DFT results

| Crystal | Symmetry | Case | Theory | N(E) within ~0.4 eV of E_F [states/eV per atom] |
|---|---|---|---|---|
| Pd6AuSn12 | R-3 | neutral Pd vacancy, 38-atom cell | MS-PBEl | 0.463 |